| Formula | Space group | Method | K0 [GPa] |
|---|---|---|---|
| ZrTi5C2N2 | C2, no. 5 | MACE-MPA-0 (machine-learned potential) | 198 |
| ScInN2 | P4/mmm, no. 123 | SevenNet-l3i5 (machine-learned potential) | 177 |